YCo3Cu2 (#191), neutral vacant Cu site, 36-site supercell by r²SCAN -> density of states N(E) averaged over approximately E_F ± 0.4 eV 0.658 states/eV per atom, near-E_F spin polarization -42.14 %, total spin moment m_s of the cell 26.22 μB, largest on-site spin moment 1.744 μB
Fe5Al3 (#229), Pb substitutional on Al, substitution level 1/12 by PBEsol+SOC -> density of states N(E) averaged over approximately E_F ± 0.4 eV 1.045 states/eV per atom, total spin moment m_s of the cell 17.2 μB, largest on-site spin moment 2.238 μB, maximum absolute m_orb over all atomic sites 0.050 μB
Ag2Al (C2/c), (100) surface, 3.5 Å film by GGA-PBEsol -> work function 4.5 eV
Au6Zn8Sn (#148), Ni substitutional on Zn (6-fold site), substitution level 1/16 by PET-OMat-S (machine-learned potential) -> energy of substitution 0.9 eV
SnSi15 (#156), neutral vacant Si site (site 11 of 15), 64-site supercell by GFN1-xTB (tight binding) -> density of states N(E) averaged over approximately E_F ± 0.4 eV 0.159 states/eV per atom
Sr2RuH6 (#225), (110) facet, film 8.0 angstroms in thickness by TPSS -> CBM depth below vacuum 1.9 eV
MgCdZnHgS4 (I-4) by r²SCAN -> bulk modulus K 64 GPa
CuO2Br (#166), (11-20) facet, film 9.4 angstroms in thickness by GGA-PBEsol -> density of states N(E) averaged over approximately E_F ± 0.2 eV 0.759 states/eV per atom, near-E_F spin polarization -1.08 %, largest on-site spin moment 0.220 μB
LiNbO2 (P63/mmc), Ir substituting for Li, 12.5% Ir by BLYP -> total spin moment m_s of the cell 2 μB, largest on-site spin moment 1.434 μB
PdZrAs2 (#129) by r²SCAN+SOC (remark: doubtful: it includes the strain energy of another functional's geometry) -> E_f -0.8 eV per atom
MgZn2S3 (#157), neutral vacant S site (next to 2 Mg and 2 Zn), 36-atom supercell, elemental reference states by r²SCAN -> formation energy 4.1 eV
BaRhGe3 (#107), (100) facet, film 11.3 angstroms in thickness by HSE -> theoretical bandgap energy 0.0 eV
Ba2Mg4AgAuSi2 (#38) by r²SCAN -> density of states N(E) averaged over approximately E_F ± 0.4 eV 0.406 states/eV per atom, BaMg2AuSi–BaMg2AgSi mixing energy (I4mm endmembers as reference) -0.259 meV/atom
FeSi-type PtAl, Ru substitutional on Pt, substitution level 1/16 by MACE-MPA-0 (machine-learned potential) -> energy of substitution 0.8 eV
Zr2N2O (#139), (100) facet, film 8.0 angstroms in thickness by GGA-PBEsol -> theoretical minimum direct band gap 2.593 eV
Pt3NiAl5 (P3m1), (11-20) surface, 4.1 Å film by PET-OMat-S (machine-learned potential) -> surface energy 1.2 J/m^2